## Y3NiZn2Al3 (P-62m), neutral He interstitial, 27-atom cell, from the pure elements
GGA-PBEsol results
E_f: 2.00 eV